First-principles data

| Crystal | System | Method | Remark | Minimum recoil kinetic energy needed to escape the surface [eV] | Threshold recoil energy normalized to the frozen-atom removal energy |
|---|---|---|---|---|---|
| initially bare Mo(100), then modified (added S: 1.3 per nm²) | recoil ejection of Mo from the surface, kick along the outward normal to the Mo atom, which has 9 Mo-Mo and 1 Mo-S bonds to the surface and lies 1.42 Å below the highest atom, 0.79 nm² cell at 0 K | r2SCAN molecular dynamics | this method missed its lab check on differences between elements' cohesive energies; may be off, as the trajectory didn't conserve energy well; r2SCAN probably overstates the slab's magnetism; it probably has to squeeze past another atom | 7.29 | 1.10 |